Simulation summary

crystal; system; method; remark; result
β-Si3N4; H at an interstitial site paired with C incorporated on the Si sublattice, net spin 0 μB at charge -1 and 1 μB at charge -2; DD-r²SCAN; "it has rearranged away from the named sites; one charge is never the lowest (negative U)"; "(2-/-) thermodynamic transition level above the valence band edge 5.24 eV; (2-/-) thermodynamic transition level below the conduction band edge 1.71 eV"
amorphous SiO2 with 4.1×10¹⁴ OH/cm²; "reaction O-H* + MoF6 → O-MoF5* + HF at a full inhibitor layer of bis(dimethylamino)dimethylsilane (bound by SiMe2(NMe2)2 + H* → SiC4H12N* + C2H7N; 2.1 per nm²), less one molecule per cell,, 1.45 nm² cell, gas at 10 Pa"; transition-state theory on optB88-vdW//r²SCAN+rVV10; "not checked against measurements; its electronic state is in doubt; one patch of a glass that a learned potential made; the reference layer relaxed to a lower form; the slab has a lower form; with estimated vibrations"; "log10 of the site-normalized net reaction rate in s⁻¹ at 250 °C, with competing channels neglected -4.3; log10 of the site-normalized net reaction rate in s⁻¹ at 400 °C, with competing channels neglected -3.2; log10 of the site-normalized net reaction rate in s⁻¹ at 550 °C, with competing channels neglected -2.5"
Ge-Si bond breaking by OH⁻(aq) in SiGe modeled as a Ge(SiH3)(OH)2-SiH3 cluster; 3 further explicit waters, etchant at 1 mol/L, associative path; ωB97M-V/SMD//B3LYP-D4; "this method missed its lab check; ωB97M-V's barriers for Ge and SiGe are far above those from measured etch rates"; "gas-phase electronic contribution to the activation free energy at 25 °C -65.3 kJ mol⁻¹; implicit-solvent correction to the activation free energy at 25 °C 85.3 kJ mol⁻¹; ΔZPVE term in ΔG‡ (25 °C) 0.9 kJ mol⁻¹; thermal enthalpy contribution to the Gibbs free energy of activation at 25 °C -2.9 kJ mol⁻¹; −TΔS‡ at 25 °C 59.2 kJ mol⁻¹"
gas-phase dissociation 4-CF3C6H4NH2 → C7H6F2N (SMILES Nc1ccc([C](F)F)cc1) + F; parent molecule: 4-(trifluoromethyl)aniline; PBE0-D3(BJ)//ωB97X-D3(BJ); not checked against measurements; energy required to break the bond at T = 0 K 4.91 eV
gas-phase ion-pair dissociation e⁻ + C2F5CH=CH2 → CH2CHCF2CF2⁺ + F⁻ + e⁻; parent molecule: 3,3,4,4,4-pentafluoro-1-butene; PBE0-D3(BJ)//ωB97X-D3(BJ); not checked against measurements; 0 K thermochemical limit for the reaction 10.28 eV
wurtzite ZnO co-doped with Li (8.33% of cation sites) and Sc (8.33% of cation sites); stress-free, one quasi-random Zn40Li4Sc4O48 cell; r²SCAN+rVV10; -; "crystal density 5.280 g/cc; effective polar phonon wavenumber perpendicular to c 407 cm-1; ω_eff,∥ of the polar phonons (∥ c) 337 cm-1"
Ta at a Σ = 7 (321)[-111] symmetric tilt boundary in BCC Mo; substituting on the most compressed Mo site, one solute atom per 0.93 nm²; r2SCAN; this method missed its lab check; segregation energy from substitutional solution in bulk molybdenum (negative when the solute is bound) 0.38 eV
m-HfO2; Fe incorporated on the Hf sublattice, charge 0, spin 2, about C1 symmetry, nucleus: Fe with 6 O at 1.82 to 2.26 Å, part of the defect and with the most spin; DD-PBE0 on HSE06 geometries; "transition-metal guests' couplings missed their lab check; the ground state is unsure; the orbital term is left out, and may be large"; "⁵⁷Fe Fermi contact coupling -16.4 MHz; axial component T of the ⁵⁷Fe hyperfine tensor (A∥ = a_iso + 2T) 2.85 MHz"